Calculated properties

clean TiN(100) vs. amorphous Si3N4 (4.3 NH2/nm², 4.3 NH/nm²), initial uptake of (1-ethyl-1,4-cyclohexadiene)(ethylbenzene)ruthenium after the inhibitor aniline (100 Pa; a layer with a one-molecule gap in each cell wherever it stays), precursor pressure of 10 Pa; transition-state theory on r²SCAN+rVV10 (no better than guessing on published processes) (remark: this method missed its lab check on sticking probabilities; first steps on ideal surfaces, not a film's selectivity; one patch of a glass that a learned potential made; the slab has a lower form; this approach missed its lab check on selectivity; uptake on Si3N4 is rough; uptake on TiN(100) is rough); log10 of the uptake rate on TiN(100) over that on Si3N4 (250 °C) -5.4; log10 of the uptake rate on TiN(100) over that on Si3N4 (350 °C) -5.0
the gas-phase dissociation Be(OH)⁺ → Be⁺ + OH; ωB97M-V//ωB97X-D3(BJ) (remark: not checked against measurements); dissociation energy at 0 K 5.42 eV
a-InGaZnO4 model prepared by cooling at 3 K/ps, O atom (bonded to 1 In, 1 Ga and 2 Zn; 2.88 Å from the defect) at an O vacancy holding two H (charge 0; as two H on metals; the missing O was bonded to 3 Ga; nearest metals Ga at 1.6 Å, Ga at 2.1 Å, Ga at 2.8 Å, Ga at 2.9 Å and Zn at 3.3 Å); LAK on r²SCAN geometries (remark: such values missed their lab check; a learned potential made the glass; includes a lasting rearrangement of the glass); quadrupole coupling C_Q of ¹⁷O -2.54 MHz
polar orthorhombic (Pca21) HfO2 with Y on 3.12% of the cation sites and Ta on 3.12% of the cation sites, stress-free, one quasi-random Hf30YTaO64 cell, uniform polarization reversal through the tetragonal structure; HSE06 on r²SCAN+rVV10 geometries (remark: not checked against measurements); switching barrier 72.2 meV per formula unit
all-amorphous Al2O3-on-InGaZnO4 stack, O atom (bonded to 2 Al at 1.70 to 1.77 Å with an angle of 133°; 2.2 Å from the defect's centre; 2.2 Å into the amorphous Al2O3 from the interface) at an O vacancy (charge 0; 0.4 Å into the amorphous Al2O3 from the interface) in a stack; r²SCAN ΔSCF on HSE06 geometries (remark: atoms' shifts narrowly missed their lab check; one small model of the interface; includes a wider rearrangement of the stack; the band offset between the layers probably has the wrong sign; not converged with the cell's size); core-level O 1s binding-energy shift (relative to the mean line inside the amorphous InGaZnO4 without the defect) -0.44 eV
amorphous In-Zn oxide (In:Zn = 1:2), O atom (bonded to 2 In and 2 Zn; 3.05 Å from the defect) at interstitial H (charge -1; as H on metal; nearest metals Zn at 1.6 Å, Zn at 1.8 Å, Zn at 2.3 Å, Zn at 3.1 Å and In at 3.3 Å); LAK on r²SCAN geometries (remark: such values missed their lab check; a learned potential made the glass; usually not the lowest form at this charge; includes a lasting rearrangement of the glass); quadrupole coupling C_Q of ¹⁷O 2.33 MHz
the reaction 4 Al(CH3)3(g) + RhCl3(g) → RhAl(s) + 3 Al(CH3)2Cl(g) + 6 CH3(g); r²SCAN+rVV10//rev-vdW-DF2 (remark: this method missed its lab check, putting depositions too far uphill); electronic reaction energy 1.11 eV; reaction free energy with each gas at 1 bar (200 °C) -1.75 eV; reaction free energy with each gas at 1 bar (300 °C) -2.25 eV; reaction free energy with each gas at 1 bar (400 °C) -2.74 eV
4H-SiC, W-on-Si substitution (WSi), 2a site, CN = 4 (C), d_avg = 1.88 Å; DD-RSH-CAM; distance from the W atom to its nearest neighbour, C (charge +2) 1.94 Å; displacement of the W atom from the lattice site (charge +2) 0.04 Å; distance from the W atom to its nearest neighbour, C (charge +1) 1.98 Å; displacement of the W atom from the lattice site (charge +1) 0.07 Å; distance from the W atom to its nearest neighbour, C (charge 0) 2.02 Å; displacement of the W atom from the lattice site (charge 0) 0.12 Å
trimethyl(pyrrolidino)silane adsorbed on amorphous SiO2 with 2.1 OSiMe3 and 2.1 OH per nm², coverage 0.69 per nm², intact; HSE06-D3//r²SCAN+rVV10 (remark: not checked against measurements; one small patch, and a learned potential made the glass; the surface is metastable, as it has a lower form); adsorption energy (negative if bound) -0.77 eV
dissociation step acacH(ad) → acac(ad) + H(ad) on the Mo(111) facet, Hacac: acetylacetone (enol), acac: acetylacetonate; harmonic transition-state theory on optB88-vdW//rev-vdW-DF2 (remark: the same calculation in rev-vdW-DF2 missed its lab check on barriers); log10 of the forward rate constant in s⁻¹ (200 °C) 9.3; log10 of the forward rate constant in s⁻¹ (300 °C) 10.0; log10 of the forward rate constant in s⁻¹ (400 °C) 10.6; log10 of the backward rate constant in s⁻¹ (300 °C, per site at unit coverages) -0.8; log10 of the reaction probability per collision from the gas (300 °C) 0.0
tetragonal (P42/nmc) ZrO2 with Y on 6.25% of the cation sites and compensating vacancies on 1.56% of the O sites, clamped to the polar phase's (111) plane at +3% biaxial strain, in its own lowest orientation, one quasi-random Zr30Y2O63 cell; r²SCAN+rVV10 (remark: this method missed its lab check; the tetragonal cell is distorted, and is tetragonal only on average); mean static permittivity (at fixed strain) 44.0; static permittivity normal to the film (at fixed strain, with its fourfold axis at about 55° to the film's normal) 25.9; lowest principal static permittivity (at fixed strain) 20.7; middle principal static permittivity (at fixed strain) 36.8; highest principal static permittivity (at fixed strain) 74.4
amorphous In-Ga-Zn oxide (In:Ga:Zn = 1:3:6), O atom (bonded to 1 In and 3 Zn; to 4 Zn without the defect; 3.83 Å from the defect) at an O vacancy holding two H (charge +2; as one H on metal and a hydroxyl; the missing O was bonded to 1 Ga and 3 Zn; nearest metals Ga at 1.8 Å, Zn at 2.1 Å, Zn at 2.3 Å, Zn at 2.8 Å and Zn at 3.3 Å); r²SCAN (remark: such values missed their lab check; a learned potential made the glass; the structure isn't a minimum in HSE06; the sign means little, as η is near 1); quadrupole coupling C_Q of ¹⁷O 2.13 MHz; field-gradient asymmetry η 1
bare C54 TiSi2(001) surface, reaction [C6H6N]* + Hf(NMe2)4 → NMe2* + [C6H6N]Hf(NMe2)3 (Hf(NMe2)4 = tetrakis(dimethylamido)hafnium) at a full inhibitor layer of aniline (bound by aniline → C6H6N* + H*; 4.5 per nm²), at a gas pressure of 10 Pa, in a 1.57 nm² simulation cell; transition-state theory on rev-vdW-DF2//r²SCAN+rVV10 (remark: not checked against measurements; a surface atom is drawn up, over an unknown barrier; an inhibitor lifts off the surface, over an unknown barrier; from a constrained structure, not a true saddle; the final products' energy is unknown; the slab has a lower form; with estimated vibrations); log10 of the net rate per site in s⁻¹, ignoring competing reactions (150 °C) -54.7; log10 of the net rate per site in s⁻¹, ignoring competing reactions (250 °C) -45.6; log10 of the net rate per site in s⁻¹, ignoring competing reactions (350 °C) -39.4
ethylbenzene-covered Ru(10-15), 1.35 nm² cell, PhEt: ethylbenzene; optB88-vdW//rev-vdW-DF2 (remark: not checked against measurements; a forced packing, past saturation); mean adsorption energy per adsorbate (negative if bound) (4.4 per nm²) -0.38 eV
NbSn2 (space group Fddd), r2SCAN structure, axes a < b < c; r²SCAN; mean Fermi velocity 4.48 ×10⁵ m/s
In-substituted wurtzite Ga0.75Sc0.25N (16.7% cation-site substitution), fully relaxed, single Ga28Sc12In8N48 SQS; HSE (remark: not checked against measurements); longitudinal sound speed along c at open circuit 7.00 km/s
dimerized (100) surface of Si0.5Ge0.5 with (2×1) periodicity and one hydrogen atom adsorbed on each dimer atom, C atom (in C4H12HfO4; bonded to 3 H and O; C-O 1.40 Å; one of 3 alike) of reacted Hf(OMe)4 (inserted into a surface Ge-Si bond), θ = 0.82 nm⁻²; HSE06 ΔSCF on r²SCAN+rVV10 geometries (remark: not checked against measurements; one random arrangement of the alloy; other products may be lower); core-level C 1s binding-energy shift (relative to C bonded to 3 H and O in gaseous Hf(OMe)4) -0.82 eV
(001)-oriented TiO2/HfO2 superlattice in the rutile structure, 1 and 3 cation planes in turn, stress-free, space group Cmmm, the ideal rutile cell's axes a ≤ b, single domain at 0 K and fixed strain; GGA-PBEsol (remark: the same calculation in r2SCAN+rVV10 missed its lab check; undoped rutile TiO2 comes out much too soft); permittivity between fields of ±1 MV/cm (normal to the layers) 62.8; polarization induced by 1 MV/cm (normal to the layers) 5.47 μC/cm²; energy density stored at 1 MV/cm (normal to the layers) 2.70 J/cm³
hydroxylated m-ZrO2(-111) surface (4.5 bridging OH/nm²), MoOCl4 adsorbed, simulation cell cross-section 1.33 nm²; r²SCAN+rVV10 (remark: not checked against measurements; includes a rearrangement of the surface); molecular adsorption energy (negative if bound) -2.44 eV
gamma-CuTi; r²SCAN (remark: not checked against measurements); electron-phonon coupling constant λ 0.312; transport electron-phonon coupling constant λ_tr (along a) 0.324; transport electron-phonon coupling constant λ_tr (along c) 0.319; logarithmic average phonon energy ω_log 19.7 meV
splitting of the silicon model compound Si(SiH3)2(OH)-SiH3 at the Si-Si bond by the F⁻ anion in water, microsolvated by 6 extra waters, 1 mol/L etchant, associative route; r²SCAN-D4/SMD//B3LYP-D4 (remark: this method missed its lab check; rough, as its top isn't a saddle); Gibbs energy barrier at 25 °C (largest rise from the reactants or any minimum reached first) 67.2 kJ/mol; log10 of the Eyring rate per bond in s⁻¹ (25 °C, 1 mol/L of etchant) 1.0
MgO (space group Fm-3m), Be on Mg's site, neutral, Be relaxed off the site, 1e20 defects/cm³; HSE06 (partly with r²SCAN force constants) + T-matrix and Boltzmann transport (remark: the same calculation in r2SCAN missed its lab check); mean phonon-defect scattering rate from the mass change alone (2 THz) 0.034 ns⁻¹; mean phonon-defect scattering rate from the mass change alone (3 THz) 0.17 ns⁻¹; mean phonon-defect scattering rate from the mass change alone (4 THz) 0.54 ns⁻¹; mean phonon-defect scattering rate from the mass change alone (6 THz) 2.7 ns⁻¹; mean phonon-defect scattering rate from the mass change alone (8 THz) 10 ns⁻¹; mean phonon-defect scattering rate from the mass change alone (12 THz) 17 ns⁻¹
dimerized Si(100) (2×1) with a monolayer of H, one on each dimer atom, Mo atom (in C10H24MoN3; bonded to 3 N, and to Si of the surface) of the adsorbed product of the step Si-H* + Mo(NtBu)2(NMe2)2 → Si-Mo(NtBu)2(NMe2)* + HNMe2, θ = 0.85 nm⁻²; PBEsol ΔSCF on r²SCAN+rVV10 geometries (remark: not checked against measurements; the product may have lower forms; less sure for a transition metal in a compound); core-level Mo 3d5/2 binding-energy shift (relative to Mo bonded to 4 N in gaseous Mo(NtBu)2(NMe2)2) -0.64 eV
monoclinic HfO2 (space group P21/c, No. 14), La-on-Hf substitution (LaHf), charge 0, spin 1/2, about C1 symmetry, nucleus: O with 2 Hf at 2.04 to 2.10 Å, 1 O at 2.10 Å and 1 La at 2.36 Å, with the most spin; HSE; isotropic ¹⁷O hyperfine coupling a -56.0 MHz; axial ¹⁷O hyperfine coupling b (A∥ = a + 2b) -81.0 MHz; quadrupole coupling eQVzz/h of ¹⁷O -8.18 MHz; field-gradient asymmetry η 0.33; net spin on the atom (in its Voronoi cell) 0.488 electrons; net s spin on the atom (in its PAW sphere) 0.010 electrons
wurtzite Al0.83Sc0.17N with Y on 4.17% of the cation sites, stress-free, one quasi-random Al38Sc8Y2N48 cell, lowest unconstrained path found for polarization reversal in 48 formula units; LDA (remark: not checked against measurements); switching barrier 74.4 meV per formula unit
substoichiometric polar Pca2_1 Hf0.5Zr0.5O2 with uncompensated oxygen vacancies occupying 1.56% of the O sublattice, (001) thin film under -2% epitaxial strain, equal biaxial, one Hf16Zr16O63 SQS supercell, single-domain, Cartesian 1 along the longest lattice vector of the polar cell, 3 along +P with fluorite as the zero of polarization; r²SCAN (remark: not checked against measurements); elastic constant C11 446 GPa; elastic constant C22 405 GPa; elastic constant C33 411 GPa; elastic constant C23 147 GPa; elastic constant C13 136 GPa; elastic constant C12 195 GPa
gaseous BMe2Cl, name: chlorodimethylborane; binary-encounter-Bethe (BEB) theory on Hartree-Fock orbitals with an ωB97M-V threshold (remark: not checked against measurements); total electron-impact ionization cross section at 100 eV 10.3 Å²; total electron-impact ionization cross section at 200 eV 8.08 Å²; total electron-impact ionization cross section at 500 eV 4.68 Å²; total electron-impact ionization cross section at 1000 eV 2.82 Å²
mixed-dimer (2×4) reconstruction of otherwise bare GaP(001), reaction C2H5* → H* + C2H4(g) (β-hydride elimination; the group's β H atom goes to a surface P atom that is bonded to its site) at the two atoms of one dimer (Ga-C2H5 and bare P), periodic surface cell, 2.36 nm²; RPBE//r²SCAN+rVV10 (remark: not checked against measurements); reaction energy (to the separated products) 0.70 eV; reaction energy (to the adsorbed products, before desorption) 0.80 eV; desorption energy of the gaseous product -0.10 eV
substitutional Si_Hf defect at the (010) 180° domain wall of Pca2_1 HfO2, opposite tetragonal-mode signs in the two domains, no polar-layer offset (locally Pbca), q = 0, defect at nonpolar parent coordinates (0, 0, 0), 53 Å² of DW per defect, DW motion with O crossing the cation plane; r²SCAN+rVV10 (remark: not checked against measurements); barrier for the wall to step through the defect (easier direction) 0.434 eV; barrier for the wall to step through the defect (harder direction) 0.864 eV; highest overall climb for the wall to pass the defect (easier direction) 1.219 eV; highest overall climb for the wall to pass the defect (harder direction) 1.229 eV; barrier for the same area of wall without the defect 0.826 eV
gas-phase dissociative electron attachment e⁻ + GaHEt → GaH⁻ + C2H5; PBE0-D3(BJ)//ωB97X-D3(BJ) (remark: not checked against measurements); thermochemical threshold energy at 0 K 1.10 eV
gas-phase dissociative electron attachment e⁻ + ZnEt(iBu) → ZnEt⁻ + iBu; B2GP-PLYP-D3(BJ)//ωB97X-D3(BJ) (remark: not checked against measurements); thermochemical threshold energy at 0 K 2.16 eV
AlN(0001), with NH2 on three in four of the top Al atoms and NH3 on the rest, carrying the product of N-H* + MoOCl4 → N-MoOCl3* + HCl, reaction MoOCl3* + H2 → MoHOCl2* + HCl, 1.00 nm² cell, gas at 10 Pa; transition-state theory on rev-vdW-DF2//r²SCAN+rVV10 (remark: not checked against measurements; the polar slab has an unscreened field; the precursor's own reaction is doubtful; the reference surface relaxed to a lower form); Arrhenius activation energy of the reaction from the adsorbed state (250 °C) 0.85 eV; log10 of the rate constant of the reaction from the adsorbed state in s⁻¹ (250 °C) 1.9; log10 of the reverse rate constant in s⁻¹ (250 °C) 12.1; Arrhenius activation energy of desorption of the gaseous product (250 °C) 0.51 eV; log10 of the rate constant of desorption of the gaseous product in s⁻¹ (250 °C) 10.3; log10 of the reaction probability per collision (250 °C) -12.6